Computed values

* chemisorbed O on 1 ML Pt/Ir(111) after dosing 1000 L of O2 at 250 K: kinetic Monte Carlo on the mean of r²SCAN and BEEF-vdW oxygen coverage 0.00 ML
* atomic oxygen on the Co(0001) surface following a 50 L O2 exposure at 300 K: kinetic Monte Carlo on r²SCAN (VASP) oxygen coverage 0.34 ML